[r2SCAN meta-GGA] LaY3Al4O12 [R32]: Vzz at the La nucleus = 10.3 ×10²¹ V/m², EFG asymmetry parameter η at the La site = 0.00, magnitude of the La quadrupole coupling constant = 51.5 MHz, highest NQR transition frequency for La = 11.0 MHz
[r2SCAN+rVV10] Ba3Sr3As2P4 [P-62m]: Vzz at the Ba nucleus = -1.43 ×10²¹ V/m², EFG asymmetry parameter η at the Ba site = 0.16, magnitude of the Ba quadrupole coupling constant = 8.18 MHz, highest NQR transition frequency for Ba = 4.11 MHz, Vzz at the Sr nucleus = -2.31 ×10²¹ V/m², EFG asymmetry parameter η at the Sr site = 0.29
[r2SCAN meta-GGA] V4GaPN2 [P-6m2]: Vzz at the N nucleus = 0.43 ×10²¹ V/m², EFG asymmetry parameter η at the N site = 0.04, magnitude of the N quadrupole coupling constant = 0.214 MHz, highest NQR transition frequency for N = 0.162 MHz
[r2SCAN meta-GGA] CoNi7Si8 [P-1]: Vzz at the Co nucleus = 0.86 ×10²¹ V/m², EFG asymmetry parameter η at the Co site = 0.85, magnitude of the Co quadrupole coupling constant = 8.74 MHz, highest NQR transition frequency for Co = 1.73 MHz
[r2SCAN meta-GGA] SrPd5Au7 [Imm2]: Vzz at the Sr nucleus = 1.31 ×10²¹ V/m², EFG asymmetry parameter η at the Sr site = 0.17, magnitude of the Sr quadrupole coupling constant = 9.64 MHz, highest NQR transition frequency for Sr = 1.60 MHz
[r2SCAN meta-GGA] Cu4Ni5 [I4/mmm]: Vzz at the Cu nucleus = 0.16 ×10²¹ V/m², EFG asymmetry parameter η at the Cu site = 0.12, magnitude of the Cu quadrupole coupling constant = 0.840 MHz, highest NQR transition frequency for Cu = 0.421 MHz
[r2SCAN meta-GGA] PdPtZn3 [Cmcm]: Vzz at the Pd nucleus = -1.08 ×10²¹ V/m², EFG asymmetry parameter η at the Pd site = 0.05, magnitude of the Pd quadrupole coupling constant = 17.2 MHz, highest NQR transition frequency for Pd = 5.15 MHz
[r2SCAN meta-GGA] Nb2NiSe4 [C2/m]: Vzz at the Ni nucleus = -5.27 ×10²¹ V/m², EFG asymmetry parameter η at the Ni site = 0.30, magnitude of the Ni quadrupole coupling constant = 20.7 MHz, highest NQR transition frequency for Ni = 10.5 MHz, Vzz at the Nb nucleus = 2.33 ×10²¹ V/m², EFG asymmetry parameter η at the Nb site = 0.87
[r2SCAN meta-GGA] NSi3Ti5 [P63/mcm]: Vzz at the Si nucleus = -4.07 ×10²¹ V/m², EFG asymmetry parameter η at the Si site = 0.99, Vzz at the N nucleus = -1.52 ×10²¹ V/m², EFG asymmetry parameter η at the N site = 0.00, magnitude of the N quadrupole coupling constant = 0.752 MHz, highest NQR transition frequency for N = 0.564 MHz
[r2SCAN+rVV10] KPHSe3 [C2/m]: Vzz at the K nucleus = 0.39 ×10²¹ V/m², EFG asymmetry parameter η at the K site = 0.58, magnitude of the K quadrupole coupling constant = 0.562 MHz, highest NQR transition frequency for K = 0.296 MHz, Vzz at the P nucleus = -1.38 ×10²¹ V/m², EFG asymmetry parameter η at the P site = 0.47
[r2SCAN meta-GGA] Y5GaS4 [I4/m]: Vzz at the Ga nucleus = 2.27 ×10²¹ V/m², EFG asymmetry parameter η at the Ga site = 0.00, magnitude of the Ga quadrupole coupling constant = 9.40 MHz, highest NQR transition frequency for Ga = 4.70 MHz, Vzz at the S nucleus = 0.83 ×10²¹ V/m², EFG asymmetry parameter η at the S site = 0.95
[r2SCAN meta-GGA] CuO6RhSr2 [I4/m]: Vzz at the Sr nucleus = -5.18 ×10²¹ V/m², EFG asymmetry parameter η at the Sr site = 0.00, magnitude of the Sr quadrupole coupling constant = 38.2 MHz, highest NQR transition frequency for Sr = 6.37 MHz, Vzz at the Cu nucleus = -4.49 ×10²¹ V/m², EFG asymmetry parameter η at the Cu site = 0.00
[r2SCAN meta-GGA] RhSi2Ti2 [C2/m]: Vzz at the Rh nucleus = 2.72 ×10²¹ V/m², EFG asymmetry parameter η at the Rh site = 0.83
[r2SCAN meta-GGA] Sc4Se6Y [Cmcm]: Vzz at the Y nucleus = 8.82 ×10²¹ V/m², EFG asymmetry parameter η at the Y site = 0.69
[r2SCAN meta-GGA] BaMg4Sn2 [P42/mnm]: Vzz at the Ba nucleus = -2.67 ×10²¹ V/m², EFG asymmetry parameter η at the Ba site = 0.35, magnitude of the Ba quadrupole coupling constant = 15.3 MHz, highest NQR transition frequency for Ba = 7.79 MHz, Vzz at the Mg nucleus = 0.66 ×10²¹ V/m², EFG asymmetry parameter η at the Mg site = 0.29
[r2SCAN+rVV10] BaNiSr [P21/m]: Vzz at the Ba nucleus = -5.32 ×10²¹ V/m², EFG asymmetry parameter η at the Ba site = 0.15, magnitude of the Ba quadrupole coupling constant = 30.3 MHz, highest NQR transition frequency for Ba = 15.2 MHz, Vzz at the Sr nucleus = 4.40 ×10²¹ V/m², EFG asymmetry parameter η at the Sr site = 0.62